r²SCAN predicts that Mn4Ir7Ge6 [Im-3m] (remark: the magnetic order is undecided) has a net magnetic moment of 1.09 μB/atom.
r2SCAN+rVV10 predicts that AgAuO4Sc2 [#10] has a net magnetic moment of 0.00 μB/atom.
r2SCANh gives Be24GeTe32Zn7 [#111] a net magnetic moment of 0.00 μB/atom.
r²SCAN gives Al2GeMgP4 [#121] a net magnetic moment of 0.00 μB/atom.
r²SCAN predicts that Sb6Se10Ta41 [#5] has a net magnetic moment of 0.00 μB/atom.
r2SCAN+rVV10 predicts that Zn2InNbN4 [I-42m] has a net magnetic moment of 0.00 μB/atom.
r²SCAN predicts that VCr2C [Cmcm] has a net magnetic moment of 0.00 μB/atom.
r²SCAN predicts that PbCeTh2O8 [P4/mmm] has a net magnetic moment of 0.00 μB/atom.
r2SCAN+U predicts that Ba11BiCu6W6O36 [P1] (remark: the magnetic order is undecided) has a net magnetic moment of 0.08 μB/atom.
r2SCAN+rVV10 gives Al2As8Ge3Zn3 [#217] a net magnetic moment of 0.00 μB/atom.
r²SCAN predicts that La3Ga3Sb2O12 [Ia-3d] has a net magnetic moment of 0.00 μB/atom.
r²SCAN gives Zr10ON10 [P3m1] a net magnetic moment of 0.00 μB/atom.
HSE gives MgN2W [#160] a net magnetic moment of 0.00 μB/atom.
r²SCAN predicts that N7Sn8Ti13 [#160] (remark: the magnetic order is undecided) has a net magnetic moment of 0.01 μB/atom.
r²SCAN gives SrMn2N4 [I422] a net magnetic moment of 0.00 μB/atom.
r²SCAN predicts that AuRb [#194] has a net magnetic moment of 0.00 μB/atom.
r²SCAN predicts that La3Pd4Sb4 [Immm] has a net magnetic moment of 0.00 μB/atom.
r²SCAN predicts that Al2Ge2Sr [#194] has a net magnetic moment of 0.00 μB/atom.
r2SCANh gives majindeite (Mg2Mo3O8) a net magnetic moment of 0.00 μB/atom.
r2SCANh gives AlAsSZn [#160] a net magnetic moment of 0.00 μB/atom.
r²SCAN predicts that TaW8 [#148] has a net magnetic moment of 0.00 μB/atom.
BEEF-vdW gives Ir2LiSi [#225] a net magnetic moment of 0.00 μB/atom.
r²SCAN predicts that Bi16CuO56Zr15 [#1] (remark: the magnetic order is undecided) has a net magnetic moment of 0.01 μB/atom.
r2SCAN+rVV10 gives HN6Rb2Re3 [#193] a net magnetic moment of 0.00 μB/atom.
HSEsol predicts that Ag3Al4GaTe16Zn8 [#115] has a net magnetic moment of 0.00 μB/atom.
r²SCAN predicts that Ga2W [#139] has a net magnetic moment of 0.00 μB/atom.
HSE predicts that Ba3Ir2O9 [#164] has a net magnetic moment of 0.00 μB/atom.
HSE gives Sn2Zr [#180] a net magnetic moment of 0.00 μB/atom.
HSEsol gives Al2GeO5 [C2/c] a net magnetic moment of 0.00 μB/atom.
r²SCAN predicts that Ba3O8 [#69] has a net magnetic moment of 0.00 μB/atom.
r²SCAN predicts that AlCo2Li [#139] has a net magnetic moment of 0.63 μB/atom.
r²SCAN gives HfO6Ti2 [#70] a net magnetic moment of 0.00 μB/atom.